Calculated properties

HSE06 ΔSCF on r²SCAN+rVV10 geometries gives a surface Zr atom (bonded to 7 O, and to O of the adsorbate; 1.7 Å below the adsorbate-free surface's top heavy atom) beside adsorbed atomic O on hydroxylated monoclinic ZrO2(-111), with 4.5 bridging OH per nm² (coverage 0.75 per nm²) (remark: its lab check passed, but had no case like this; its calibration, in a metal, may not carry over; a bond of the surface opens; less sure for a transition metal in a compound) a Zr 3d5/2 binding energy (referenced to the vacuum level of the adsorbate-free surface, calibrated to one measured line) of 186.32 eV.